{"formula": "monoclinic bismuth titanate", "case": "(010) surface, 2 O termination above 2 O and O", "xc": "r2SCAN meta-GGA", "directionally averaged tensile surface stress [N/m]": 0.1}
{"formula": "NaLuP₂S₆", "sg": "P1̄, #2", "case": "(011) surface, S termination above Na", "xc": "r2SCAN meta-GGA", "directionally averaged tensile surface stress [N/m]": 0.1}
{"formula": "BaPtAs", "sg": "P2₁3, #198", "case": "(110) surface, Ba termination above BaPtAs", "xc": "r²SCAN+rVV10", "directionally averaged tensile surface stress [N/m]": 0.6}
{"formula": "SrAl₂Se₄", "sg": "Cccm, #66", "case": "Tb substituting for Sr (Tb_Sr)", "xc": "HSE06 hybrid DFT", "remark": "4f levels left out", "trap level E_t − E_v (+/0) [eV]": 3.20, "donor ionization energy (+/0) [eV]": 0.89, "acceptor ionization energy (0/−) [eV]": 3.70, "trap depth E_c − E_t (0/−) [eV]": 0.40}
{"formula": "Li3NbO4", "sg": "P2/c", "case": "Mn on Li's site, site 2f at 0.5 0.87 0.25", "xc": "HSE06 hybrid DFT", "remark": "further charges may be stable", "trap level E_t − E_v (3+/2+) [eV]": 1.92, "trap depth E_c − E_t (3+/2+) [eV]": 3.56, "trap level E_t − E_v (2+/+) [eV]": 2.69, "trap depth E_c − E_t (2+/+) [eV]": 2.79}
{"formula": "monoclinic zirconium dioxide", "case": "In–vacancy pair moving on the Zr sublattice, q=-5", "xc": "r2SCAN meta-GGA", "remark": "The guest and the vacancy have formal charges of one sign, so they may repel, and be kept together only by the definition", "migration energy (E_m) parallel to [0 0 1] [eV]": 2.04, "highest transition state energy for dopant hopping [eV]": 1.74, "upper-bound migration energy E_m parallel to the (1 0 0) plane [eV]": 2.73, "upper bound for the barrier height of long-range 3-D migration [eV]": 3.54}
{"formula": "SrFe(AsO₄)₂", "sg": "C2/m, #12", "case": "(100) surface, O termination above O and As, from the bulk band edges", "xc": "r²SCAN+U", "EA [eV]": 7.54}
{"formula": "YScNi2Al", "sg": "Imm2", "case": "(001) surface, ending in half a plane of Sc over Y", "xc": "r2SCAN meta-GGA", "E_vac − E_F [eV]": 3.04}
{"formula": "KBe2B3O7", "sg": "C2/c", "case": "(11-2) surface, ending in KBeO over Be, from the bulk band edges", "xc": "HSE06 hybrid DFT", "EA [eV]": 0.32}
{"formula": "Zr2Ni2InSb", "sg": "I-42d", "case": "(112) surface, ending in 2 Zr over 2 Ni, from the bulk band edges", "xc": "r2SCAN meta-GGA", "EA [eV]": 2.90}
{"formula": "MnCu₃", "sg": "I4/mmm, #139", "case": "(001) surface, 2 Cu termination above MnCu and, on the other side, MnCu termination above 2 Cu", "xc": "r2SCAN meta-GGA", "surface energy averaged over both terminations [J m⁻²]": 1.81, "mean direction-averaged surface stress (tensile positive) [N/m]": 1.0}
{"formula": "wurtzite indium phosphide", "sg": "P6₃mc, #186", "case": "(213̄0) surface, InP termination above InP, from the bulk band edges", "xc": "r²SCAN+rVV10", "EA [eV]": 4.20, "measured": "InP (F-43m): electron affinity 4.35 eV"}
{"formula": "Sm₂Cr₂C₃", "sg": "C2/m, #12", "xc": "r2SCAN meta-GGA", "atomic volume [Å^3/atom]": 14.1}
{"formula": "CaAg", "sg": "Cmcm", "case": "(110) surface, ending in Ca over Ag", "xc": "r2SCAN meta-GGA", "E_surf [J m⁻²]": 0.76}
{"formula": "wurtz-stannite Cu₂CdSiS₄", "case": "N substituting for S (N_S), Wyckoff site 2a, (x, y, z) = (0, 0.71, 0.34), atomic chemical potentials minimizing the defect formation energy", "xc": "r²SCAN with HSE06 band edges", "remark": "further charges may be stable", "E_form (E_F at midgap) [eV]": 2.06}
{"formula": "MgGe2O5", "sg": "P-1", "case": "O vacancy, site 2i at 0.12 0.95 0.25", "xc": "r²SCAN with HSE06 band edges", "remark": "further charges may be stable", "emission FWHM at 300 K for hole capture in charge state 0 [eV]": 0.73}